Simulation summary

Formula	Symmetry	Case	Functional	Remark	Net magnetic moment [μB/atom]
Ca1 F12 Ni4 Sr1	C2/m	(001) in-plane biaxial strain of +2%	HLE16	-	0.44
Co4 Mn1 Pd1	P2/m	-	r2SCAN meta-GGA	-	1.91
SrMnSb2	P4/nmm	-	EV93	-	0.00
C1 Co1 Fe2 Lu1	P4/mmm	in the unit cell of ScFe2CoC	HLE17	doubtful: the cells may be in different spin or electronic states, so their differences needn't come from the stated change	0.55
Fe2AgMg3	P4/mmm	-	optPBE-vdW	-	0.74
Ag6 Cr1 Pd2	C2/m	-	MS-PBEl	-	0.45
Co3 Ni2 Pd3 Pt2	P4mm	in the unit cell of Fe3Co3Pt2Ni2	DFT (PBEsol)	-	0.58
Mo1 O6 Ti1 Zr1	Cm	-	rMS-RPBEl	-	0.22